When BaSr3C8 (#5) is calculated with DFT (r2SCAN), the mean Ba–neighbor distance (8 nearest neighbors) is 3.008 Å and the mean Sr–neighbor distance (8 nearest neighbors) is 2.881 Å.
When BaSrCu3O5 (#38) is calculated with DFT (r2SCAN), the mean Ba–neighbor distance (8 nearest neighbors) is 2.725 Å.